When the aqueous cleavage of the Si-Br bond of Si(SiH3)3-Br (a cluster model of silicon after a halogen's etch) by OH⁻ (3 further explicit waters, etchant at 1 mol/L, direct path with no adduct) is calculated with LC-ωPBE-D3(BJ)/SMD//B3LYP-D4 (remark: this method missed its lab check; the change with temperature is unreliable; rough, as its top isn't a saddle), the base-10 logarithm of the per-bond Eyring rate in s⁻¹ at 80 °C and an etchant concentration of 1 mol L⁻¹ is 6.4.
We ran HSE06 on the boron–zirconium complex (BAl–ZrAl) in wurtzite aluminum nitride in P63mc (charge 0, spin 1/2, about C1 symmetry, nucleus: Zr with 5 N at 2.08 to 2.77 Å, part of the defect and with the most spin) (remark: hardly checked against measurements for such a metal; much of the isotropic part may be the PAW potential's error; the isotropic part is numerically unsure by about 3 MHz; the orbital term is left out, and may be large; the isotropic part lacks core polarization) and found that its smallest-magnitude principal value of the ⁹¹Zr hyperfine tensor is 22.0 MHz, its intermediate-magnitude principal value of the ⁹¹Zr hyperfine tensor is 54.3 MHz and its largest-magnitude principal value of the ⁹¹Zr hyperfine tensor is 76.1 MHz.
We ran rev-vdW-DF2 on the band of the Si-B stretch of BH2 bonded to Si and Sn (one mode per cell) at the reacting site after the step BH3(g) → BH2* + H* (at the two atoms of one dimer (bare Si and bare Sn)) on clean Si(001)-2×1 (2.4 nm² cell) (remark: the product may have lower forms) and found that its harmonic vibrational wavenumber ν̃ is 494 cm^-1.
When a twofold-coordinated N with a dangling bond (bonded to two Si) near the Si3N4/Si(001) interface (1.6 Å into the amorphous Si3N4 from interface 1, total charge +1, reaction: N-H → bare N + H in a nearby bond) is calculated with HISS + transition-state theory with a kT/h prefactor (remark: one path at one site in one model; the bonds that change differ from those named; a carrier stays in the bands, so the reacting atoms have another charge; not checked against measurements), the log10(kf/s⁻¹) with zero-point energy correction at 125 °C is -18.1 and the log10(kf/s⁻¹) with zero-point energy correction at 400 °C is -5.2.
We ran ωB97M-V/C-PCM//B3LYP-D4 on the acid hydrolysis of the Si–Si bond in the silicon cluster model Si(SiH3)3-SiH3 by H3O⁺ in aqueous solution (3 additional explicit water molecules, 1 M etchant, dissociative pathway) (remark: this method missed its lab check; probably too high, as the hydronium must stay beside the bond) and found that its Gibbs free energy of activation ΔG‡ at 25 °C for the greatest climb from the reactants or any previously reached minimum is 207.9 kJ mol⁻¹ and its base-10 logarithm of the per-bond Eyring rate in s⁻¹ at 25 °C and an etchant concentration of 1 mol L⁻¹ is -23.6.
When the band of the N-C stretch of CH3 bonded to N (one mode per cell) at the reacting site after the step NMe2* → NMe* + CH3* (earlier: NMe2 is adsorbed alone) on clean Ru(0001) (computational cell 1.0 nm² in area) is calculated with PBEsol (remark: such values missed their lab check in r2SCAN+rVV10; the product may have lower forms), the harmonic vibrational wavenumber ν̃ is 1078 cm^-1.
We ran RPBE on an ordered alloy with oxygen at a site fraction x = 1/8 on the nitrogen sublattice of titanium nitride in Fm-3m (neutral Ti8N7O cell of symmetry Fm-3m, in tension along [100], other stresses relaxed) (remark: not checked against measurements; earlier instabilities weren't tested; the pure host has one before its peak) and found that its tensile σ_ideal (first true-stress peak) is 24.3 GPa, its engineering tensile strain at peak stress is 12.5 % and its solute-induced relative change in the host's ideal strength in tension is -8.0 %.
When the indium–hydrogen complex (In(Zn)–H(i)) in wurtzite zinc oxide (spin magnetic moments of 1 and 0 μB in charge states +1 and 0, respectively, metastable in charge state 0) is calculated with r2SCAN (remark: one charge is never the lowest (negative U); the pair isn't bound at some charges; one charge would lose its carrier to a band; from an extrapolated curve; such values missed their lab check), the energy released on relaxing charge state 0 from the equilibrium geometry of charge state +1 to its own is 0.49 eV and the SHR in charge state 0, from the geometry of charge state +1 is 18.
When cobalt incorporated on the magnesium sublattice (CoMg) in rock-salt magnesium oxide (total spin moment of 3 μB in the 0 charge state and 2 μB in the -1 charge state) is calculated with HSE06 (remark: such values missed their lab check), the FWHM at 0 K of the luminescence from hole capture by a centre of charge -1 is 0.72 eV.
We ran rev-vdW-DF2 on SiH2Br2_ad → SiHBr2_ad + H_ad on the (010) facet of ScSi terminated by both Sc and Si (axis lengths c < a < b) (remark: not checked against measurements; an adsorbate has partly split) and found that its ΔEr (each adsorbed species calculated separately) is 0.62 eV.
When interstitial-type Cu defect near the boundary of non-crystalline Al2O3 on non-crystalline InGaZnO4 (distance to interface 1 = 1.2 Å, in a-InGaZnO4, CN(O) = 4 at q = +3, CN(O) = 3 at q = +1) is calculated with HSE06 (remark: one site in one model; not converged with the cell's size), the effective U for charge state +2 is 2.10 eV.
We ran TASK on r2SCAN geometries on InGaZnO4:Tl (R3m) at a doping concentration of 7.7×10²⁰ cm⁻³ (6.25% of Ga replaced) (crystal with separate Ga and Zn layers, neutral dopants in a periodic supercell, undoped r2SCAN lattice parameters, without SOC) (remark: not checked against measurements) and found that its energy shift of the top of the valence band on doping, with the cores of the host atoms lined up is 0.019 eV, its valence-band-edge spectral weight after doping is 98 %, its Tl-projected weight of the valence-band edge is 0.1 %, its CBM shift upon doping, with host-core alignment is -0.195 eV, its Bloch character retained by the conduction band edge is 92 % and its fraction of the conduction band edge state on thallium is 11 %.
When an O atom (bonded to 1 In and 2 Ga at 1.80 to 2.18 Å) (the 2nd highest in coupling of 3 such) in amorphous indium-gallium oxide (1:5 In:Ga) (no defects, quench #4) is calculated with LAK on r2SCAN geometries (remark: such values missed their lab check; a learned potential made the glass; the sign means little, as η is near 1), the C_Q(¹⁷O) is -4.89 MHz.
We ran r2SCAN ΔSCF on r2SCAN+rVV10 geometries on a C atom (in C6H8N, which has no bond to the surface; bonded to H and 2 C; one of 5 alike) of reacted aniline (turned into C6H8N (with H from the slab, with no bond to the surface)) on (0001) face of alpha-phase Al2O3, hydroxylated to 5.1 terminally bound and 5.1 bridge-bonded OH per nm² (surface coverage 0.73 nm⁻²) (remark: other products may be lower) and found that its C 1s core ionization energy (relative to the vacuum level of the surface with no adsorbate, calibrated using one experimental peak) is 291.26 eV.
When the gallium–yttrium complex (GaHf–YZr) in HZO in Pc (polar orthorhombic phase, Hf and Zr in alternate (001) planes, charge -1, spin 1/2, about C1 symmetry, nucleus: Zr with 7 O at 2.00 to 2.30 Å, 3.15 Å from the atom with the most spin) is calculated with DD-PBE0 on HSE06 geometries (remark: this charge is never the stable one), the quadrupole interaction constant eQV_zz/h for zirconium-91 is 43.6 MHz and the ∫(ρ↑ − ρ↓) dV over the atom's Voronoi cell is -0.004 electrons.
We ran PBEsol ΔSCF on r2SCAN+rVV10 geometries on a surface Mo atom (bonded to O and 10 Mo, and to O of the adsorbate; 1.0 Å below the adsorbate-free surface's top heavy atom) beside reacted Hf(MeCp)2Me(OMe) (split into C13H17HfO (on Mo and O) and CH3 (on Mo)) on Mo(110), with half a layer of O in threefold hollows (2×1) (coverage 0.55 per nm²) (remark: its lab check passed, but had no case like this; other products may be lower) and found that its EB(Mo 3d5/2) (EF = 0, calibrated to one experimental line) is 228.08 eV and its Mo 3d5/2 BE shift from the substrate signal is 0.18 eV.
When 2H-WSe2:F (P63/mmc, [F] = 6.7×10²⁰ cm⁻³, 2.08% of Se sites) (bulk layered crystal, periodic neutral dopants, undoped r2SCAN+rVV10 lattice, site symmetry m, no SOC) is calculated with TASK on r2SCAN+rVV10 geometries (remark: not checked against measurements; another form is close in energy, and other methods may prefer it; other states lie between the host-like edges), the calculated doping-induced band gap change between the host-like band edges is 0.015 eV.
When Ru diffusion along the coincidence interface of Mo(001) with TiN(001) (surface cell ratio 8:9, misorientation 45°, ε1 = -0.7% and ε2 = -0.7% in TiN) is calculated with RPBE (remark: the same calculation in r2SCAN missed its lab check; an idealized interface), the energy barrier for migration along [010] of the pair formed by Ru on a Mo site and a Mo vacancy is 2.52 eV, the energy barrier for migration along [-100] of the pair formed by Ru on a Mo site and a Mo vacancy is 2.52 eV, the diffusion barrier of the Ru interstitial or interstitialcy along [010] is 1.84 eV and the diffusion barrier of the Ru interstitial or interstitialcy along [-100] is 1.84 eV.
We ran r2SCAN on oxygen at an interstitial site (O(i)) in vanadium disilicide in P6222 (P_H2O = P_H2 = 1 bar, solid solution only, compounds not considered) (remark: not checked against measurements) and found that its log10 of the oxygen solubility (atoms per host atom) at 100 °C is -35.8, its log10 of the oxygen solubility (atoms per host atom) at 400 °C is -20.7 and its log10 of the oxygen solubility (atoms per host atom) at 800 °C is -13.6.
When a Hf atom (in C4H12HfN2; bonded to 2 N, and to 4 O of the surface) of the adsorbed product of the step O-H* + O-Hf(NMe2)3* → (O)2Hf(NMe2)2* + HNMe2 (earlier: Hf(NMe2)4 binds at O-H and loses NMe2 as HNMe2) on amorphous HfO2 with 6.7 OH groups/nm² (surface coverage 0.84 nm⁻²) is calculated with PBEsol ΔSCF on r2SCAN+rVV10 geometries (remark: its lab check passed, but had no case like this; one small patch, and a learned potential made the glass; its calibration, in a metal, may not carry over; the product may have lower forms; less sure for a transition metal in a compound), the Hf 4f7/2 core ionization energy (relative to the vacuum level of the surface with no adsorbate, calibrated using one experimental peak) is 19.92 eV.
When an SnS-type monolayer of PbSnS2 (Sn and S above, Pb and S below) (relaxed from a polar start) is calculated with LDA (remark: not checked against measurements), the Ev vs. top-surface vacuum level is -4.770 eV and the CB edge position vs. top vacuum level is -3.525 eV.
When an ordered monolayer of the carboxylic acid C13H23F3O2 (R-COOH → RCOO* + H*, R = 12,12,12-trifluorododecyl, H* on a surface anion) on clean anatase TiO2(101) surface (Γ = 3.45 molecules nm⁻², 2/cell) is calculated with BEEF-vdW on rev-vdW-DF2 geometries (remark: not checked against measurements), the reaction energy per molecule relative to the uncoated surface and gas-phase molecules (negative = favorable) is -1.88 eV.
When an ordered monolayer of the aminosilane C10H12F5NSi (O-H* + R-SiMe2(NMe2) → O-SiMe2R* + HNMe2, R = pentafluorophenyl) on α-SiO2(0001) (quartz) bearing 9.7 geminal Si-OH groups per nm² (Γ = 1.95 molecules nm⁻², 2/cell) is calculated with optB88-vdW on rev-vdW-DF2 geometries (remark: this kind of calculation missed its lab check; such changes were mostly too negative), the coating-induced vacuum level shift without band bending is -0.15 eV.
We ran r2SCAN on interstitial B at the coincidence interface of Pnma NiSi(010) with Ta-terminated WC-type TaN(0001) (areal solute density 1/1.42 nm⁻², commensurate 5:19 surface cells, θ = 7.4°, ε(TaN) = 3.5%, -3%) (remark: this method missed its lab check; an idealized interface, with no sites tried inside the TaN; the host has moments that may be an artifact; the conductor would break within itself first) and found that its Rice-Wang change in cleavage work per impurity atom (negative when embrittling), impurity left on the NiSi side of the cleaved interface is -0.14 eV and its areal change in work of separation caused by the solute (negative if embrittling), solute on the NiSi fracture surface is -0.02 J/m².